First-principles data

| Crystal | Space group | System | Method | Conduction band minimum below the vacuum level [eV] |
|---|---|---|---|---|
| cubic TiV<sub>2</sub>O<sub>4</sub>(311) slab | Fd-3m, cubic | V-terminated, with 4 O beneath, from the bulk band edges | HSE | 1.9 |